First-principles data

formula & space group & case & method & remark & result \\
\hline
rutile GeO$_{2}$ & - & Fe$_{Ge}$, charge +1, spin 3/2, about D2h symmetry, nucleus: Ge with 6 O at 1.87 to 1.97 Å, 3.47 Å from the atom with the most spin, mean of 4 alike & HSE06 & the sign means little, as η is near 1 & nuclear quadrupole coupling constant C$_{Q}$ of ⁷³Ge -22.5 MHz; electric field gradient asymmetry parameter 0.91 \\
In-Ga-O in the amorphous phase (In:Ga at. ratio 1:5) & - & Ga atom (bonded to 4 O; 3.99 Å from the defect) at an O vacancy holding one H (charge +1; as H on metal; the missing O was bonded to 1 In and 2 Ga; nearest metals Ga at 2.0 Å, In at 2.1 Å, Ga at 3.0 Å, Ga at 3.1 Å and Ga at 3.6 Å) & r2SCAN & not checked against measurements; a learned potential made the glass; without the cell's charged background, about 0.2 eV higher per unit of positive charge; with the core hole its sign may differ & initial-state Ga 1s core-level shift (CLS) from the mean Ga binding energy in the defect-free film 0.52 eV; Ga 1s binding energy shift without final-state effects, relative to the same atom in the absence of the defect 0.04 eV \\
monoclinic Ga$_{2}$O$_{3}$ & - & N$_{O}$–Li$_{Ga}$ center, charge +1, at a 3-fold site of O and a 4-fold site of Ga, C1 symmetry & HSE06 at r2SCAN's lattice & - & length of the defect's N-O bond 1.260 Å; average Li–O bond length over 2 bonds to the defect Li 1.784 Å \\
clean Mo(110) & - & band of the rock of CH3 bonded to C (mixed with the C-C stretch of CH3 bonded to C; wag of CH2 bonded to C and three Mo; the 3rd highest in wavenumber of 5 such; one mode per cell) at the reacting site after the step ZnEt2 → ZnEt* + Et*, 1.1 nm² cell & r2SCAN+rVV10 & not checked against measurements; the product may have lower forms & infrared intensity I$_{⊥}$ (per cell, field perpendicular to the surface plane) 0.0 km/mol \\
diamond cubic Si & Fd-3m & S on Si's site next to S on Si's site, charge +1, spin 1/2, about D3d symmetry, nucleus: Si with 4 Si at 2.35 to 2.36 Å, 4.47 Å from the atom with the most spin, mean of 6 alike & r2SCAN on HSE06 geometries & probably depends on the cell's size; sensitive to the k-mesh & net unpaired spin inside the atomic Voronoi polyhedron 0.002 electrons \\
vacancy-compensated Be-doped Pca2₁ HfO$_{2}$, Be on 3.12% of cation sites and vacancies on 1.56% of O sites & - & (001) film at +2% biaxial strain, one quasi-random Hf31BeO63 cell, uniform polarization reversal through the tetragonal structure & r2SCAN & not checked against measurements; the tetragonal structure is no minimum here, so the path may pass by others & energy of the polarization-reversed state with respect to the starting state, for a fixed dopant arrangement 0.4 meV per formula unit; P$_{s}$ = ΔP/2 along the c axis 39.1 μC/cm2 \\
monoclinic HfO$_{2}$ & - & Lu$_{Hf}$, charge +1, spin 1, about C1 symmetry, nucleus: O with 3 Hf at 2.05 to 2.15 Å, 2.66 Å from the atom with the most spin & r2SCAN on HSE06 geometries & a lower, rearranged state exists; the sign means little, as η is near 1 & ¹⁷O nuclear quadrupole coupling e²Qq/h -1.00 MHz \\
alpha-Al$_{2}$O$_{3}$ & - & Si$_{Al}$–Ge$_{Al}$ center, charge +1, spin 1/2, about C1 symmetry, nucleus: O with 3 Al at 1.85 to 2.00 Å and 1 Ge at 1.87 Å, 1.87 Å from the atom with the most spin & PBEsol on HSE06 geometries & this charge is never the stable one; the sign means little, as η is near 1 & ¹⁷O nuclear quadrupole coupling e²Qq/h -2.86 MHz \\